DFT results

| Compound | Symmetry | Case | Functional | Remark | Result |
|---|---|---|---|---|---|
| pseudomorphic Ni overlayer on fcc Co(110) | - | - | r²SCAN+rVV10 | this method missed its lab check on wetting | energy per atom to add ML 1, referenced to strain-free bulk metal (negative if wetting) -0.08 eV; differential formation energy per atom of monolayer 2 (reference: unstrained bulk metal) 0.02 eV; differential formation energy per atom of monolayer 3 (reference: unstrained bulk metal) 0.00 eV; change in surface energy on adding the first monolayer, relative to the bulk metal -0.16 J m⁻²; E$_b$ per atom at 1 ML vs. free atoms (positive = bound) 4.93 eV; energy of the substrate-capped first monolayer relative to the uncapped overlayer, per film atom 0.05 eV |
| [HfCl$_4$(H$_2$O)$_2$] species in an aqueous medium | - | singlet state, octahedral geometry | B3LYP-D4/C-PCM with no outer waters | - | shortest Hf–Cl bond length 2.414 angstrom; longest Hf–Cl bond length 2.443 angstrom; Hf–O distance to the aqua ligand 2.252 angstrom |
| an extra Pd atom in amorphous WN | - | relaxed from the largest voids, mean over sites | DFT (r2SCAN) | not checked against measurements; a learned potential made the glass; the glass settled further at some sites | formation energy in the Pd-rich limit (bulk Pd reference) 0.87 eV |
| α-cristobalite SiO2(101) with 4.9 single silanols per nm² | - | W atom (bonded to O and 4 F, and to O of the surface) of intact adsorbed WOF4, coverage 0.61 per nm² | r²SCAN on r²SCAN+rVV10 geometries | less sure, as electrons probably drifted into a level that the hole pulls down | atoms-in-molecules (AIM) charge on W with the core vacancy present and its charge counted 3.11 e; Bader electrons gained by the adsorbate upon core-hole creation (overestimates the charge transfer) 0.17 |
| C2 adsorbed on Al-terminated theta-CuAl$_2$(001) | - | - | optB88-vdW//rev-vdW-DF2 | the same calculation in rev-vdW-DF2 missed its lab check | formation energy w.r.t. CH$_4$(g) + H$_2$(g) 3.50 eV |
| gas-phase dissociative ionization e⁻ + As(NMe2)3 → As(NMe2)2⁺ + NMe2 + 2 e⁻ | - | - | r²SCAN-D4//ωB97X-D3(BJ) | not checked against measurements | thermodynamic threshold (T = 0 K) 7.96 eV |
| Mn at the [1$\bar{2}$10](10$\bar{1}$3) STGB in hcp Ru (tilt axis [1$\bar{2}$10], boundary plane (10$\bar{1}$3)) | - | replacing ruthenium 2.3 Å from the grain-boundary plane, one solute atom for every 0.67 nm² | DFT (r2SCAN) | this method missed its lab check | solute segregation energy, referenced to a substitutional site in bulk Ru (negative values favour segregation) -0.08 eV |
| RuCp2 adsorbed on β-Si3N4(0001) with 6.0 NH2 and 6.0 NH per nm² | - | 0.67 intact molecules per nm² | HSE06-D3//r²SCAN+rVV10 | not checked against measurements | adsorption energy, negative when adsorption is favourable -0.62 eV |
| free pair of neutral phosphorus and nickel atoms | - | lowest electronic state found, interaction energy divided by the bare nuclear Coulomb repulsion | scalar-relativistic r²SCAN | not checked against measurements | φ(r = 1.1 Å) 0.00563; φ(r = 1.2 Å) 0.00366; φ(r = 1.3 Å) 0.00226; φ(r = 1.4 Å) 0.00123; φ(r = 1.5 Å) 0.000462; φ(r = 1.6 Å) -7.66e-05 |
| Si2ON2 | Cmc21 | Pd on Si's site | DD-RSH-CAM | less sure for a partly filled d or f shell; the host's gap may be too wide | charge-state transition level (3-/2-) referenced to the VBM 6.41 eV; charge-state transition level (3-/2-) under the CBM 1.70 eV; charge-state transition level (4-/3-) referenced to the VBM 6.66 eV; charge-state transition level (4-/3-) under the CBM 1.44 eV |
| near-interface oxygen vacancy in a-HfO$_2$/a-In$_2$O$_3$ | - | 0.6 Å into the amorphous In2O3 from interface 1, total charge 0, reaction: the O vacancy + H2 → 2 H on its cations | hybrid DFT (HSE06) | one path at one site in one model; not checked against measurements | E$_{IS}$ relative to neutral site + H$_2$(g) 0.68 eV; apparent activation energy relative to the separated neutral site and gas-phase H$_2$ 1.87 eV; final-state energy, E$_{FS}$, with the bare neutral site and H$_2$ in the gas phase as the energy zero 0.76 eV |
| dissociative ionization of gas-phase NbO$_2$F by electron impact to give NbO$_2$⁺ + F + 2e⁻ | - | - | PBE0-D3(BJ)//ωB97X-D3(BJ) | not checked against measurements | thermodynamic threshold (T = 0 K) 13.84 eV |